First-principles data

MnNiPdZn₂ (P2/m); r2SCAN meta-GGA; ΔHf: -0.34 eV/atom
Rb2CoS2 (Ibam); DFT (PBE); theoretical band gap Eg: 0.66 eV
Bi₃O₃(OH)S (Cmc2₁); r²SCAN with spin-orbit coupling; ΔE_valley (VBM, r2SCAN): 0.000 meV
La₃YTe₆ (R3̄c); r²SCAN+rVV10; cell volume per atom: 33.3 Å3/atom
Mn₃Fe₅Co₈ (Pm3̄m); r2SCAN meta-GGA; ΔHf: -0.22 eV/atom
KSrSb (P6₃/mmc); DFT (PBE); ΔHf: -0.78 eV/atom
Ba₂CrWO₆ (I4/mmm); r²SCAN+U; cell volume per atom: 13.8 Å3/atom
BaCrF₄ (R3̄); HSE06 hybrid DFT; HSE06 band gap: 3.75 eV